{"formula": "interface-adjacent O vacancy in the SiO2/4H-SiC(1-100) heterostructure", "case": "5.5 Å deep in the a-SiO2 layer measured from interface 1, bonded to 2 Si", "xc": "DFT (r2SCAN)", "remark": "one site in one model; the same calculation in HSE06 missed its lab check", "(+2/0) charge transition level above the VBM of 4H-SiC [eV]": 0.09}
{"formula": "near-interfacial O_i defect in the Al2O3-on-4H-SiC(0001) structure", "case": "0.4 Å into the amorphous Al2O3 from interface 2, the C face, (000-1), of 4H-SiC against Al2O3, bonded to 3 Si at charge +2, bonded to 2 Al + 1 C at charge -2", "xc": "TASK", "remark": "one site in one model; includes a wider rearrangement of the stack; the defect moves or rebonds away from this site; its depth differs with its charge; the same calculation in HSE06 missed its lab check", "(+2/-2) charge transition level above the VBM of 4H-SiC [eV]": 0.73}